DFT results

When CuAgSnS2Se in P2_1, #4 is calculated with revTPSS (remark: doubtful: it includes the strain energy of another functional's geometry), the mixing energy relative to Ag2SnS2Se and Cu2SnS2Se in the Cmc21 structure is -0.706 meV/atom.